Simulation summary

One HF molecule in Si32C16O48H32 model of organosilicate glass (SiCOH) in which one bridge in four is CH2 (at one cell's bottleneck, in a ring of 9 Si, 3 C and 6 O atoms, centred 1.52 Å from the nearest atom of the undisturbed glass, closest contact F to H 2.17 Å) was studied in PBE0-D3(BJ) on r2SCAN+rVV10 geometries (remark: not checked against measurements; the glass is a bond-switching model), where its permeation barrier (highest point on the lowest-barrier path through the glass, relative to the free gas) equals -0.06 eV and its migration energy E_m (deepest site to the peak of the lowest-barrier path across the glass) equals 0.46 eV. Si on O's site in B-Nb2O5 in C2/c (on the 8f site with 2 Nb neighbours at a mean 1.94 Å, with the pure elements as reservoirs) was studied in HSE06 (remark: a lower state may be missing; an unsure finite-size correction; not checked against measurements), where its defect formation energy with E_F halfway between the VBM and CBM equals -4.37 eV, its thermodynamically stable charge state at E_F = E_VBM + E_g/2 equals 6 e and its formation energy at the VBM for charge state +6 equals -16.89 eV. Within rev-vdW-DF2, the reaction Co(Me-amd)2(g) → Co(s) + 2 CH3CN(g) + 2 HCN(g) + H2(g) + 2 CH4(g) (Me-amd: N,N'-dimethylacetamidinate) (remark: this method missed its lab check, putting depositions too far uphill) is found to have a reaction energy (electronic) of 2.59 eV, a reaction free energy at 200 °C with each gas at 1 bar of -2.09 eV, a reaction free energy at 300 °C with each gas at 1 bar of -2.93 eV and a reaction free energy at 400 °C with each gas at 1 bar of -3.76 eV. Within r2SCAN+rVV10//rev-vdW-DF2, a homoepitaxial Cu adatom layer on Cu(111) (0.9 nm² cell) (remark: not checked against measurements) is found to have an average formation energy per adsorbate at a coverage of 1.1 nm⁻², relative to bulk Cu of 0.96 eV, an average formation energy per adsorbate at a coverage of 17.7 nm⁻², relative to bulk Cu of 0.00 eV and an average formation energy per adsorbate at a coverage of 21.1 nm⁻², relative to bulk Cu of 0.18 eV. a pair of neutral W and Hg atoms in vacuum (lowest electronic state found, the interaction energy over the bare nuclei's repulsion) was studied in scalar-relativistic r2SCAN (remark: not checked against measurements; lacks spin-orbit coupling, which matters here), where its screening function at an interatomic distance of 1.2 Å equals 0.00187, its screening function at an interatomic distance of 1.3 Å equals 0.00133, its screening function at an interatomic distance of 1.4 Å equals 0.000953, its screening function at an interatomic distance of 1.5 Å equals 0.000686, its screening function at an interatomic distance of 1.6 Å equals 0.000490 and its screening function at an interatomic distance of 1.8 Å equals 0.000247. Within ωB97M-V//ωB97X-D3(BJ), the gas-phase dissociation NbMe2⁺ → NbMe⁺ + CH3 (remark: not checked against measurements) is found to have a ΔE of dissociation at 0 K of 2.78 eV. Within ωB97M-V//PBE0-D3(BJ), the gas-phase reaction Zr(CH3O)(MeCp)2(CH3) → Zr(HCHO)(MeCp)2 + CH4 (remark: not checked against measurements) is found to have an enthalpy of reaction at 298 K of 86.1 kJ/mol. Within harmonic transition-state theory on optB88-vdW//rev-vdW-DF2, the reaction cyclo[CCHCHCHCHCH]* → cyclo[CCCHCHCHCH]* + H* on Ru(10-11) (remark: the same calculation in rev-vdW-DF2 missed its lab check on barriers) is found to have a log10 of the rate constant of the forward reaction in s⁻¹ at 200 °C of 9.0, a log10 of the rate constant of the forward reaction in s⁻¹ at 300 °C of 9.8, a log10 of the rate constant of the forward reaction in s⁻¹ at 400 °C of 10.3 and a log10 of the backward rate constant in site⁻¹ s⁻¹ at 300 °C and unit coverages of 7.2.